Simulation summary

We ran HSE on PdGe (space group P213) (under 10 GPa) and found that its density of states within about 0.2 eV of the Fermi level is 0.239 states/eV per atom. We ran HISS+SOC on GaAl3As2Sb2 (space group P3m1) and found that its mean electron mass is 0.10 electron masses. When KRbSe (space group F-43m) is calculated with GGA-PBEsol (remark: without LO-TO splitting), the top optical phonon is 111 cm⁻¹. When SrCaAlGa (space group F-43m) is calculated with HSEsol, the elastic constant C44 is 40.64 GPa, the Poisson's ratio (Hill average) is 0.217, the longitudinal speed of sound in a polycrystal is 4.477 km/s, the transverse speed of sound in a polycrystal is 2.692 km/s and the elastic Debye temperature is 296.2 K.